Calculated properties

## La$_{4}$Sc$_{4}$PS$_{10}$Cl (P1), (011)-oriented surface
r²SCAN results
surface energy per unit area: 0.70 J m-2

## In$_{2}$S (R$\bar{3}$m)
r2SCAN+rVV10 results
mass density: 5.89 g/cm³
decomposition energy ΔE$_{d}$ (compound minus competing phases): 84 meV per atom
atomisation energy per atom: 3.18 eV/atom
D(E$_{F}$): 0.29 per eV per atom
observed: In2S (phase not stated): density = 5.87 g/cm³

## Cu$_{16}$AuIn$_{8}$Al$_{7}$S$_{32}$ (P$\bar{4}$)
r2SCANh results
E$_{f}$: -0.78 eV/atom

## ZnGeO$_{3}$ (C2/m)
r²SCAN results
E$_{f}$: -1.75 eV/atom